Calculated properties

Formula; Symmetry; System; Method; Result
LaIr3Ge2; P6/mmm; (10-10) surface, ending in Ge over 2 Ir and, on the other side, ending in LaIr over Ge; r²SCAN; "γ_avg 1.94 J m-2; average isotropic surface stress (positive = tensile) 1.8 N/m"
In2HfI4Cl2; C2/m; -; r2SCAN+rVV10; "Hf–Cl nearest-neighbor distance 2.40 Å; Hf–I nearest-neighbor distance 2.86 Å; In–I nearest-neighbor distance 3.44 Å"
Ba5Al5Si; #187; (0001)-oriented surface, terminated by half a plane of Ba, with BaAl beneath and, on the other side, terminated by half a plane of Ba, with BaSi beneath; r²SCAN; "γ_avg 0.50 J m-2; average isotropic surface stress (positive = tensile) 0.7 N/m"
ZnO (zinc(II) oxide); -; migration of the K interstitial, charge state +1; r²SCAN; "ΔE_m for migration in the (0 0 1) plane 0.37 eV; upper bound on the 3D migration barrier 0.88 eV"
NdRh3C; #221; (111)-oriented surface, terminated by half a plane of C, with NdRh3 beneath; r²SCAN; work function φ 4.07 eV
Rb2Nb6VCl18; #148; (11-20)-oriented surface, terminated by half a plane of Cl, with 2 Cl, Cl, Nb, half a plane of Cl and NbCl beneath; r2SCAN+U; vertical relaxation of surface chlorine (negative towards the centre of the slab) 0.04 Å
Hf6C5; #12; (010)-oriented surface, terminated by half a plane of Hf2C, with Hf2C2 beneath; r²SCAN; "vertical relaxation of surface hafnium (negative towards the centre of the slab) -0.20 Å; vertical relaxation of surface carbon (negative towards the centre of the slab) -0.17 Å"
Fe2MnGa; #123; (111)-oriented surface, Fe2MnGa-terminated, with Fe2MnGa beneath; r²SCAN; isotropic surface stress f (tensile positive) 1.1 N/m